[PET-MAD-S 1.6 (machine-learned potential)] WMoSO₃ (Amm2, no. 38): bulk modulus = 193 GPa
[DFT (PBE)] sodium lithium niobium oxide NaLiNb₂O₆ (R3, no. 146): calculated widest gap near the Fermi level = 3.209 eV, calculated gap between filled and empty levels = 3.209 eV